Simulation summary

r2SCAN+U gives cubic NaTl2MoF6 in Fm-3m (remark: without LO-TO splitting) an ω_max(Γ) of 530 cm-1.

r2SCAN+rVV10 predicts that triclinic SiAsS in P-1 (remark: without LO-TO splitting) has an ω_max(Γ) of 541 cm-1.

r2SCAN+rVV10 predicts that triclinic Bi2MgF12 in P-1 (remark: without LO-TO splitting) has an ω_max(Γ) of 602 cm-1.

DFT (r2SCAN) gives K2NaRuF6 in P21/c (remark: without LO-TO splitting) an ω_max(Γ) of 566 cm-1.

r2SCAN+U predicts that GdMn3V4O12 in R-3 (remark: has imaginary modes; without LO-TO splitting) has an ω_max(Γ) of 593 cm-1.

r2SCAN+rVV10 gives orthorhombic ordered BaTe0.8Se0.2 in Immm (remark: without LO-TO splitting) an ω_max(Γ) of 133 cm-1.

DFT (r2SCAN) predicts that tetragonal C12A7 in I-4 (remark: without LO-TO splitting) has an ω_max(Γ) of 933 cm-1.

DFT (r2SCAN) predicts that Zr3In in Pm-3m (remark: without LO-TO splitting) has an ω_max(Γ) of 181 cm-1.

DFT (r2SCAN) gives orthorhombic La2Ga4O9 in Pbam (remark: has imaginary modes; without LO-TO splitting) an ω_max(Γ) of 894 cm-1.

r2SCAN+rVV10 predicts that orthorhombic SrIn2Se2S2 in Cccm (remark: without LO-TO splitting) has an ω_max(Γ) of 349 cm-1.

r2SCAN+U gives NiP2O6 in C2/c (remark: without LO-TO splitting) an ω_max(Γ) of 1268 cm-1.

r2SCAN+U gives orthorhombic lanthanum chromite (remark: without LO-TO splitting) an ω_max(Γ) of 732 cm-1.

DFT (r2SCAN) gives D022 TaNi3 (remark: without LO-TO splitting) an ω_max(Γ) of 254 cm-1.

DFT (r2SCAN) predicts that orthorhombic Ca3Sn2O7 in Cmcm (remark: has imaginary modes; without LO-TO splitting) has an ω_max(Γ) of 757 cm-1.

r2SCAN+rVV10 predicts that rhombohedral ordered Cd0.8Zn0.2Se in R3m (remark: without LO-TO splitting) has an ω_max(Γ) of 227 cm-1.

DFT (r2SCAN) predicts that rhombohedral sodium metathioborate in R-3c (remark: without LO-TO splitting) has an ω_max(Γ) of 968 cm-1.